Simulation summary

- Sn<sub>2</sub>CGe (Pm, monoclinic), at 12 GPa: PW91 volume 17.7 Å³ per atom